DFT results

* InGaZnO₄ with an amorphous structure, Zn atom (with a share of the trapped electrons; neighbours O at 1.97, 2.02 and 2.07 Å; nearest metal Zn at 2.38 Å; 2.65 Å from the defect) at interstitial H (charge -1; as a hydroxyl; nearest metals Zn at 2.5 Å, Ga at 2.7 Å, Zn at 2.7 Å, In at 2.8 Å and Zn at 2.8 Å): HSE06 ΔSCF on r²SCAN geometries (remark: not checked against measurements; a learned potential made the glass; metals trap two of the electrons, and in HSE06 such forms are almost never as stable as charge +1; includes a lasting rearrangement of the glass; without the cell's charged background, about 0.2 eV higher per unit of positive charge) Zn 2p BE shift vs. mean Zn BE of the defect-free film 0.16 eV
* a-In–Ga–Zn–O with cation ratio In:Ga:Zn = 1:1:2, Zn atom (neighbours O at 1.88, 1.88 and 2.09 Å; H at 1.72 Å; nearest metal In at 2.90 Å; 1.72 Å from the defect) at an O vacancy holding two H (charge +2; as one H on metal and a hydroxyl; the missing O was bonded to 3 In and 1 Zn; nearest metals Zn at 1.9 Å, In at 2.0 Å, In at 2.3 Å, In at 2.9 Å and Zn at 3.7 Å): r²SCAN ΔSCF (remark: not checked against measurements; a learned potential made the glass; without the cell's charged background, about 0.2 eV higher per unit of positive charge) Zn 2p BE shift vs. mean Zn BE of the defect-free film 0.59 eV